r2SCAN+U predicts that Zn₂GaV₃O₈ in R3̄, No. 148 has a first-neighbor distance r(Zn–O) of 1.97 Å, a first-neighbor distance r(Ga–O) of 1.99 Å and a first-neighbor distance r(V–O) of 2.00 Å. r2SCAN+U gives Th2S3-type dititanium trioxide a first-neighbor distance r(Ti–O) of 2.02 Å. r2SCAN gives CaMg(PO4)F in C2/c a first-neighbor distance r(P–O) of 1.55 Å, a first-neighbor distance r(Mg–F) of 1.88 Å and a first-neighbor distance r(Ca–F) of 2.21 Å. r2SCAN predicts that BiInO4 in P2/c has a first-neighbor distance r(Bi–O) of 2.05 Å and a first-neighbor distance r(In–O) of 2.14 Å. r2SCAN gives La2SnO5 in Pnma a first-neighbor distance r(Sn–O) of 2.05 Å and a first-neighbor distance r(La–O) of 2.31 Å. r2SCAN+rVV10 gives Ga₂AlTe₃ in C2/m, No. 12 a shortest Ga–Ga distance of 2.43 Å, a first-neighbor distance r(Ga–Al) of 2.47 Å, a first-neighbor distance r(Al–Te) of 2.64 Å and a first-neighbor distance r(Ga–Te) of 2.67 Å. r2SCAN+rVV10 gives Ag₂HgSiTeS₃ in Cm, No. 8 a first-neighbor distance r(Si–S) of 2.12 Å, a first-neighbor distance r(Ag–S) of 2.51 Å, a first-neighbor distance r(Si–Te) of 2.53 Å and a first-neighbor distance r(Hg–S) of 2.62 Å. r2SCAN+rVV10 gives Sr₆Te₅Se in C2/m, No. 12 a first-neighbor distance r(Sr–Se) of 3.20 Å and a first-neighbor distance r(Sr–Te) of 3.29 Å. r2SCAN gives Li₄Be₃(PO₄)₃Cl sodalite a first-neighbor distance r(P–O) of 1.54 Å, a first-neighbor distance r(Be–O) of 1.62 Å, a first-neighbor distance r(Li–O) of 1.97 Å and a first-neighbor distance r(Li–Cl) of 2.42 Å. r2SCAN+rVV10 gives zinc hexafluoroarsenate in P1̄, No. 2 a first-neighbor distance r(As–F) of 1.68 Å and a first-neighbor distance r(Zn–F) of 2.03 Å. r2SCAN gives kesterite CZGeS in I4̄, No. 82 a first-neighbor distance r(Ge–S) of 2.26 Å, a first-neighbor distance r(Cu–S) of 2.28 Å and a first-neighbor distance r(Zn–S) of 2.33 Å. r2SCAN+U gives SrCaCrNbO₆ in Pc, No. 7 a first-neighbor distance r(Cr–O) of 1.98 Å, a first-neighbor distance r(Nb–O) of 1.98 Å, a first-neighbor distance r(Ca–O) of 2.40 Å and a first-neighbor distance r(Sr–O) of 2.49 Å. r2SCAN gives ScIn₂S₄ in Imma, No. 74 a first-neighbor distance r(In–S) of 2.54 Å and a first-neighbor distance r(Sc–S) of 2.60 Å. r2SCAN+U gives barium iron tantalate in Fm3̄m, No. 225 a first-neighbor distance r(Ta–O) of 2.00 Å, a first-neighbor distance r(Fe–O) of 2.06 Å and a first-neighbor distance r(Ba–O) of 2.87 Å. r2SCAN+rVV10 predicts that BaCaMgAsP in Cmc2₁, No. 36 has a first-neighbor distance r(Mg–P) of 2.57 Å, a first-neighbor distance r(Mg–As) of 2.74 Å, a first-neighbor distance r(Ca–P) of 2.88 Å and a first-neighbor distance r(Ba–P) of 3.26 Å. r2SCAN predicts that CaZn in Cmcm, No. 63 has a shortest Zn–Zn distance of 2.60 Å and a first-neighbor distance r(Ca–Zn) of 3.13 Å. r2SCAN predicts that Ca₄Ti₃O₁₀ in I4/mmm, No. 139 has a first-neighbor distance r(Ti–O) of 1.92 Å and a first-neighbor distance r(Ca–O) of 2.25 Å. r2SCAN predicts that YBiV2O8 in I-4m2 has a first-neighbor distance r(V–O) of 1.71 Å, a first-neighbor distance r(Y–O) of 2.33 Å and a first-neighbor distance r(Bi–O) of 2.36 Å. r2SCAN+U gives elpasolite K₂NaCrF₆ a first-neighbor distance r(Cr–F) of 1.91 Å, a first-neighbor distance r(Na–F) of 2.21 Å and a first-neighbor distance r(K–F) of 2.92 Å. r2SCAN predicts that BaZn₂(BO₃)₂ in P2₁2₁2₁, No. 19 has a first-neighbor distance r(B–O) of 1.36 Å, a first-neighbor distance r(Zn–O) of 1.93 Å and a first-neighbor distance r(Ba–O) of 2.74 Å. r2SCAN predicts that RuAsTe in P2₁/c, No. 14 has a first-neighbor distance r(Ru–As) of 2.43 Å and a first-neighbor distance r(Ru–Te) of 2.67 Å. r2SCAN+rVV10 predicts that AgGaTeSe in I2₁2₁2₁, No. 24 has a first-neighbor distance r(Ga–Se) of 2.44 Å, a first-neighbor distance r(Ga–Te) of 2.60 Å and a first-neighbor distance r(Ag–Se) of 2.67 Å. r2SCAN+rVV10 predicts that defect chalcopyrite CdGa2Se4 in I-4 has a first-neighbor distance r(Ga–Se) of 2.41 Å and a first-neighbor distance r(Cd–Se) of 2.64 Å. r2SCAN+rVV10 predicts that K₂SiP₂ in Ibam, No. 72 has a first-neighbor distance r(Si–P) of 2.27 Å and a first-neighbor distance r(K–P) of 3.31 Å. r2SCAN gives AgAl(SO4)2 in C2/m a first-neighbor distance r(S–O) of 1.44 Å, a first-neighbor distance r(Al–O) of 1.85 Å and a first-neighbor distance r(Ag–O) of 2.43 Å. r2SCAN+U predicts that ScCr(BO₃)₂ in R3̄, No. 148 has a first-neighbor distance r(B–O) of 1.38 Å, a first-neighbor distance r(Cr–O) of 2.00 Å and a first-neighbor distance r(Sc–O) of 2.13 Å. r2SCAN gives La₂Bi₇O₁₄ in P1, No. 1 a first-neighbor distance r(Bi–O) of 2.05 Å and a first-neighbor distance r(La–O) of 2.31 Å. r2SCAN+rVV10 gives gadolinium sesquichloride in C2/m, No. 12 a first-neighbor distance r(Gd–Cl) of 2.73 Å. r2SCAN+U predicts that Ba₂VO(PO₄)₂ in C2/c, No. 15 has a first-neighbor distance r(P–O) of 1.52 Å, a first-neighbor distance r(V–O) of 1.63 Å and a first-neighbor distance r(Ba–O) of 2.72 Å. r2SCAN+rVV10 gives GaAlTe₃ in Cc, No. 9 a first-neighbor distance r(Al–Te) of 2.55 Å and a first-neighbor distance r(Ga–Te) of 2.57 Å. r2SCAN+rVV10 predicts that GeTe₂F₁₂ in Pnnm, No. 58 has a first-neighbor distance r(Ge–F) of 1.79 Å and a first-neighbor distance r(Te–F) of 1.86 Å. r2SCAN gives Sm₃AgSiS₇ in P6₃, No. 173 a first-neighbor distance r(Si–S) of 2.10 Å, a first-neighbor distance r(Ag–S) of 2.43 Å and a first-neighbor distance r(Sm–S) of 2.83 Å.